[HSEsol] Cs16Ag8LuSc7Br48 (#225): heat of formation = -1.71 eV/atom
[r2SCAN+rVV10] SiSeS (#14): heat of formation = -0.62 eV/atom
[r2SCAN+rVV10] barium fluoride Ba2F5 (#166): heat of formation = -3.62 eV/atom
[DFT (r2SCAN)] magnesium aluminum ruthenium oxide Mg8Al15RuO32 (#166): heat of formation = -3.14 eV/atom